The (133) surface of TiTaSi (space group Fddd) was studied in r²SCAN, where its work function equals 4.16 eV.
CdInAsS (space group #160) was studied in r²SCAN, where its volume equals 27.0 Å³ per atom.
Within HSE, MgZn₂Se₃ (space group #9) is found to have a Young's modulus of 63.2 GPa, a shear modulus of 24 GPa and a bulk modulus of 57 GPa.
AlSbO₃ (space group #148) was studied in HSE, where its computed least direct gap equals 4.94 eV.
Within r2SCAN+rVV10, MgInCl₃ (space group #194) is found to have a formation energy of -1.71 eV per atom.
La₃Au₃Bi₄(411) (space group #220) was studied in r²SCAN (remark: may be polar), where its surface energy equals 0.88 J/m².
Within r²SCAN, Rh2MnSb (space group I4/mmm) is found to have a magnetic moment of 1.12 μB per atom.
Within r²SCAN, KYBeF₆ (space group #11) is found to have a volume of 13.1 Å³ per atom.
Mn₃Co₈Si₅ (space group #221) was studied in r2SCAN, at 300 K with vibrations, where its volume at 300 K with vibrations by r2SCAN equals 10.92 Å³ per atom.
Within r²SCAN, YAl₂N₃ (space group #36) is found to have a formation energy of -1.64 eV per atom.
Within HSE, alpha-SnS (space group #62) is found to have a computed band gap of 1.19 eV. In experiments on it, the band gap is 1.09 eV (orthorhombic, 300 K, direct).
Within r²SCAN, Ta₃Ga₂N (space group #213) is found to have a formation energy of -0.62 eV per atom.
Within r²SCAN, HfZr2C3 (space group P-3m1) is found to have a formation energy of -1.03 eV per atom.
Sm₂RhGe₂(001) (space group #12) was studied in r²SCAN, where its surface energy equals 1.08 J/m².
chalcopyrite AgInS₂(101) (space group #122) was studied in r2SCAN+rVV10, where its surface energy equals 0.55 J/m².
Hf₂Co(321) (space group #140) was studied in r²SCAN, where its surface energy equals 2.18 J/m².